In4GaAs2P3 [R3m]; r2SCAN; formation energy: -0.37 eV per atom
Ni6In5Sn [R32], +0.75% shear strain between [0001] and [1-100]; HSE03; density of states within about 0.4 eV of the Fermi energy: 0.376 states/eV per atom; E_strain: 0.138 meV/atom; shear stress component: 0.357 GPa
AgBS2 [C2/c, #15]; r2SCAN+rVV10 (remark: doubtful: it relaxed to a cell whose proportions differ from the given one's by over 8%); formation energy: -0.36 eV per atom
Zn5SSe4 [I4/mmm]; BEEF-vdW; volume per atom: 19.5 Å^3/atom
HfZrO4 [Pmmn, #59], under +0.75% shear between [010] and [100]; r2SCAN; calculated lowest direct band-gap energy E_dir: 4.774 eV
Sr2PdSe [R-3m, #166]; B1WC; calculated lowest direct band-gap energy E_dir: 1.220 eV
Ti5Ir [P4/mmm, #123]; BEEF-vdW; volume per atom: 16.4 Å^3/atom
Mg5Co [P4/mmm, #123]; optB88-vdW; formation energy: 0.05 eV per atom
CaMg7O8 [P3m1, #156]; r2SCAN+D3(BJ); εs: 6.1
Cs2N3I [P4/mbm, #127]; r2SCAN (remark: doubtful); reciprocal of the direction-averaged inverse hole effective mass: 4.478 m_0
Sc2CSe [P6_3/mmc, #194]; PET-OMAD-S (machine-learned potential); Voigt–Reuss–Hill shear modulus: 84.45 GPa; Hill-averaged Young's modulus: 203.2 GPa; single-crystal elastic constant C11: 217.7 GPa; single-crystal elastic constant C12: 53.62 GPa; single-crystal elastic constant C13: 64.56 GPa; single-crystal elastic constant C33: 225.7 GPa
chalcopyrite MgGeAs2, at 4.5 gigapascals; HSE06; relative change in volume ΔV/V0: -6.372 %
V2MnIr2Ru [I4mm, #107]; r2SCAN (remark: doubtful: it relaxed to a cell whose proportions differ from the given one's by over 8%); νH: 0.350; longitudinal sound velocity vl (polycrystalline): 5.186 km s⁻¹; polycrystalline transverse sound velocity: 2.491 km s⁻¹; θD^el: 347.2 K
Mg4PdCu [I422, #97]; PET-OMat-S (machine-learned potential); volume per atom: 18.6 Å^3/atom
α-FeSi2, uniaxial [001] strain of +1%; vdW-DF3-opt1; lowest Γ-point phonon frequency excluding acoustic modes (imaginary reported as negative): 223.0 1/cm
HgZn3Se2Te2 [R3m, #160], +2% uniaxial deformation along [1-100], cell otherwise fixed; PBEsol; lowest Γ-point phonon frequency excluding acoustic modes (imaginary reported as negative): 21.27 1/cm